Calculated properties

1. S3 Te1 W2 in P3m1: r²SCAN+rVV10 phonon thermal conductivity κ_ph in the direction where it is highest, from the Boltzmann equation with r2SCAN at 300 K 90.35 W m⁻¹ K⁻¹
2. ilmenite-type MgGeO3 in R-3: r2SCAN phonon thermal conductivity κ_ph in the direction where it is highest, from the Boltzmann equation with r2SCAN at 300 K 18.24 W m⁻¹ K⁻¹, relative increase in r²SCAN κ_lat at T = 300 K on removing phonon-isotope scattering 2.71 %
3. Cd3 Mg1 S4 in P-43m: r2SCAN phonon thermal conductivity κ_ph in the direction where it is highest, from the Boltzmann equation with r2SCAN at 300 K 8.85 W m⁻¹ K⁻¹
4. Ag1 Hf1 Rb1 Te3 in P21/m: r2SCAN phonon thermal conductivity κ_ph in the direction where it is highest, from the Boltzmann equation with r2SCAN at 300 K 1.43 W m⁻¹ K⁻¹, fraction of bulk lattice thermal conductivity retained at a grain size of 50 nm at 300 K (r2SCAN) 65.5 %
5. clinopyroxene CaZnGe2O6 in C2/c: r2SCAN phonon thermal conductivity κ_ph in the direction where it is highest, from the Boltzmann equation with r2SCAN at 300 K 5.59 W m⁻¹ K⁻¹
6. Ba1 Mg2 O3 in Cmc21, temperature: 300: r2SCAN phonon thermal conductivity κ_ph in the direction where it is highest, from the Boltzmann equation with r2SCAN at 300 K 6.34 W m⁻¹ K⁻¹, r2SCAN-BTE orientationally averaged lattice thermal conductivity at 300 K in the isotopically pure limit 5.64 W m⁻¹ K⁻¹, Γ_4ph/Γ_total of heat-carrying phonons at 300 K (r2SCAN, BTE) 8.6 %, phonon mean free path at which the normalized cumulative κ_L reaches 0.5 (BTE with r2SCAN, T = 300 K) 38.6 nm, κ_L along a at 300 K (BTE, r2SCAN) 5.20 W m⁻¹ K⁻¹, κ_ph(300 K) parallel to b from the Peierls–Boltzmann equation at the r²SCAN level 5.16 W m⁻¹ K⁻¹
7. Ga2 Ru1 in Fddd: r2SCAN phonon thermal conductivity κ_ph in the direction where it is highest, from the Boltzmann equation with r2SCAN at 300 K 10.39 W m⁻¹ K⁻¹
8. Cs3 La1 O6 Sb2 in P-3m1: r²SCAN+rVV10 phonon thermal conductivity κ_ph in the direction where it is highest, from the Boltzmann equation with r2SCAN at 300 K 2.41 W m⁻¹ K⁻¹